According to PET-OMAD-S (machine-learned potential), Mo₆BaKTe₆ in P6̄, no. 174 has a ΔHf of -0.5 eV/atom. At the PBEsol level, Cs2LuScS4 in R-3m shows a ΔHf of -1.8 eV/atom.